DFT results

Y2SrTiO6 [R32] by MACE-MPA-0+D3(BJ) (machine-learned potential) => lowest optical phonon at the zone centre (negative if imaginary) -307.3 cm⁻¹
K2PtCl4 [P4/mmm] by DFT (r2SCAN) => lowest optical phonon at the zone centre (negative if imaginary) 88.70 cm⁻¹
ordered In0.5Al0.5N [P-6m2] by DFT (PBEsol) => lowest optical phonon at the zone centre (negative if imaginary) -325.9 cm⁻¹
GeMgN2 [P3m1], +3% axial strain along [0001] at fixed cross-section by DFT (PBEsol) => lowest optical phonon at the zone centre (negative if imaginary) 153.5 cm⁻¹
FeO3Y [Pm-3m] by PET-OMat-S (machine-learned potential) => lowest optical phonon at the zone centre (negative if imaginary) -178.8 cm⁻¹
ordered In0.5Ga0.5Te [R3m] by PBE+D3(BJ) => lowest optical phonon at the zone centre (negative if imaginary) 38.69 cm⁻¹
Cl3Cs2Rb [I4/mmm] by DFT (PBE) => lowest optical phonon at the zone centre (negative if imaginary) 27.82 cm⁻¹, mean electronic relative permittivity 2.338
ordered Hf0.5Zr0.5S2 [P-3m1], (0001) plane strained biaxially by +3% by SevenNet-l3i5+D3(BJ) (machine-learned potential) => lowest optical phonon at the zone centre (negative if imaginary) 30.39 cm⁻¹
wurtzite GaN [P63mc], +1.5% uniaxial strain along [11-20] by Tersoff (force field) => lowest optical phonon at the zone centre (negative if imaginary) 152.1 cm⁻¹
As2Cd2Sr [P-3m1], (0001) plane strained biaxially by -1.2% by DFT (PBEsol) => lowest optical phonon at the zone centre (negative if imaginary) 61.77 cm⁻¹
CuAu-ordered GaSb0.5As0.5, (110) plane strained biaxially by -0.8% by MACE-MPA-0 (machine-learned potential) => lowest optical phonon at the zone centre (negative if imaginary) 62.99 cm⁻¹
NbPtSiP [P4/nmm] by MACE-MPA-0 (machine-learned potential) => lowest optical phonon at the zone centre (negative if imaginary) -89.53 cm⁻¹